Simulation summary

r²SCAN run on delafossite PdCoO2 (R-3m) finished: density of electronic states g(E) within roughly 0.4 eV on either side of the Fermi level = 0.174 states/eV per atom
MS-PBEl run on ZrNb4TaGe4 (P4/m) (remark: doubtful: the average over energy may be far from the value at the Fermi level itself, and can even change the other way) finished: density of electronic states g(E) within roughly 0.4 eV on either side of the Fermi level = 0.508 states/eV per atom
BEEF-vdW run on Ga4Au3PdBa2 (P-4m2) finished: density of electronic states g(E) within roughly 0.4 eV on either side of the Fermi level = 0.525 states/eV per atom
WC run on CuNi2PdSc4 (R-3m), cadmium substitutional on palladium, 1 in 4 finished: density of electronic states g(E) within roughly 0.4 eV on either side of the Fermi level = 0.738 states/eV per atom
r²SCAN run on VCuGa2 (P4/mmm) finished: density of electronic states g(E) within roughly 0.4 eV on either side of the Fermi level = 0.332 states/eV per atom
BEEF-vdW run on Ag2SrGeSi (I4mm), aluminum substitutional on silicon, 1 in 5 finished: density of electronic states g(E) within roughly 0.4 eV on either side of the Fermi level = 0.346 states/eV per atom
HSE06 run on ZnPdLa2As2O2 (P-4m2), sulfur substitutional on arsenic, 1 in 8 finished: density of electronic states g(E) within roughly 0.4 eV on either side of the Fermi level = 0.209 states/eV per atom
HSE06 run on TaNbMo2 (P4/mmm), Hf substituting for Ta, 1 in 8 finished: density of electronic states g(E) within roughly 0.4 eV on either side of the Fermi level = 0.638 states/eV per atom
optB88-vdW run on CuAl2-type Ta2Ni (I4/mcm) finished: density of electronic states g(E) within roughly 0.4 eV on either side of the Fermi level = 0.951 states/eV per atom
r²SCAN run on In11PdLa3 (P4/mmm), neutral vacancy on the lanthanum sublattice (12-fold site), 30-atom cell finished: density of electronic states g(E) within roughly 0.4 eV on either side of the Fermi level = 0.465 states/eV per atom
HISS run on Sr2ZrAlO6 (Fm-3m), neutral O vacancy, 30-atom cell finished: density of electronic states g(E) within roughly 0.4 eV on either side of the Fermi level = 0.246 states/eV per atom
PBEsol run on IrHfGe (Pnma) finished: density of electronic states g(E) within roughly 0.4 eV on either side of the Fermi level = 0.526 states/eV per atom
r²SCAN run on A15 Nb3Si (Pm-3n), Pb substituting for Si, 1 in 16 finished: density of electronic states g(E) within roughly 0.4 eV on either side of the Fermi level = 0.991 states/eV per atom
HSEsol run on PtYMg5 (Cmcm), zinc substitutional on platinum, 1 in 6 finished: density of electronic states g(E) within roughly 0.4 eV on either side of the Fermi level = 0.411 states/eV per atom
HSE06 run on Al2Ti5C3 MAX phase, silicon substitutional on aluminum, 1 in 8 finished: density of electronic states g(E) within roughly 0.4 eV on either side of the Fermi level = 0.243 states/eV per atom
PBEsol run on AgCa2 (Pnma) finished: density of electronic states g(E) within roughly 0.4 eV on either side of the Fermi level = 0.822 states/eV per atom
PBEsol run on MoTa3C2 (P3m1), neutral vacancy on the tantalum sublattice (site 2 of 3), 24-atom cell finished: density of electronic states g(E) within roughly 0.4 eV on either side of the Fermi level = 0.463 states/eV per atom
r²SCAN run on ordered Ta0.5Nb0.5Al (P4/mmm), neutral niobium-on-tantalum antisite defect, 32-atom cell finished: density of electronic states g(E) within roughly 0.4 eV on either side of the Fermi level = 0.459 states/eV per atom
PBEsol run on CuAgCo6 (C2/m), iron substitutional on cobalt (next to 2 Ag, 8 Co and 2 Cu), 1 in 24 finished: density of electronic states g(E) within roughly 0.4 eV on either side of the Fermi level = 1.156 states/eV per atom, spin polarization near the Fermi level = -71.50 %, cell spin magnetic moment = 40.9 μ_B, max. atomic spin moment ms = 2.594 μ_B
r²SCAN run on Sn3Ag5Pd4 (P3m1), bismuth substitutional on tin (next to 6 Ag and 6 Sn), 1 in 12 finished: density of electronic states g(E) within roughly 0.4 eV on either side of the Fermi level = 0.330 states/eV per atom
BEEF-vdW run on Ti2ZnGa (P4/mmm), neutral Zn vacancy, 32-atom cell finished: density of electronic states g(E) within roughly 0.4 eV on either side of the Fermi level = 0.922 states/eV per atom
PBEsol run on Ti2Hf5C7 (P-1) finished: density of electronic states g(E) within roughly 0.4 eV on either side of the Fermi level = 0.157 states/eV per atom
PBEsol run on Ga3Ba2Si (P-6m2) finished: density of electronic states g(E) within roughly 0.4 eV on either side of the Fermi level = 0.594 states/eV per atom
r²SCAN+rVV10 run on ordered Mo0.5W0.5Se3 (Amm2) finished: density of electronic states g(E) within roughly 0.4 eV on either side of the Fermi level = 0.479 states/eV per atom, arithmetic mean of the Voigt and Reuss shear moduli = 26.54 GPa, Young's modulus (Voigt–Reuss–Hill average) = 65.03 GPa, mixing energy relative to MoSe3 and WSe3 in the Cmcm structure = 1.694 meV/atom, Hill-averaged Poisson ratio = 0.225